[r2SCAN+rVV10 + harmonic transition-state theory on rescaled r2SCAN geometries and vibrations] palladium in Fm3̄m, No. 225, interstitial N (Nᵢ) diffusion, N₂ pressure of 1 bar, dilute limit assumed, compound phases excluded (remark: the same calculation in r2SCAN missed its lab check on diffusivities; run without spin, though r2SCAN would give the crystal moments): common logarithm of the permeability coefficient in atoms per metre per second at 100 °C = -11.3, common logarithm of the permeability coefficient in atoms per metre per second at 400 °C = 1.9, common logarithm of the permeability coefficient in atoms per metre per second at 800 °C = 8.0
[ωB97M-V/SMD//B3LYP-D4] second intermediate in the aqueous cleavage of the Si-N bond of Si(NH2)3-NHSiH3 (a cluster model of silicon nitride) by water, 3 further explicit waters, in pure water, associative path; at this point: adduct: Wiberg bond index of the Si–N bond to the leaving group = 0.38, intrinsic atomic orbital (IAO) charge on the Si center = 1.73 e, IAO charge on the leaving N = -0.93 e, Wiberg bond order of the new Si–O bond = 0.73
[B2GP-PLYP-D3(BJ)//ωB97X-D3(BJ)] gas-phase dissociative ionization e⁻ + Rh(EtCp) → Rh⁺ + EtCp + 2 e⁻ (remark: not checked against measurements; an atom's spin-orbit lowering may be too small): thermodynamic threshold (T = 0 K) = 10.58 eV
[hybrid DFT (HSE06)] wurtzite Al₀.₆₇Sc₀.₃₃N doped with 2.08% Lu on the cation sites, stress-free, Al₃₁Sc₁₆LuN₄₈ SQS supercell, one configuration, monodomain (remark: not checked against measurements): piezoelectric coefficient e33 = 2.56 C/m2, piezoelectric coefficient e31 = -0.72 C/m2, piezoelectric coefficient e15 = -0.23 C/m2, e31,f piezoelectric coefficient of a substrate-clamped film = -2.42 C/m2